crystal  system  theory  remark  mean reaction energy (from zero up to this coverage) [eV]
F-adsorbed Ir(100) (θ = 20.4 F/nm², initially adsorbate-free surface)  reaction F(g) → F(surface), surface area of 1.18 nm² per cell  rev-vdW-DF2//r2SCAN+rVV10  r2SCAN+rVV10 missed its lab check; a rebuilt layer, which a real surface needn't reach  -3.38
ZrN (100) surface, bare before adsorption, with 4.8 × 10¹⁴ Br atoms/cm² adsorbed  reaction Br(g) → Br(surface), surface area of 0.84 nm² per cell  rev-vdW-DF2//r2SCAN+rVV10  not checked against measurements  -3.84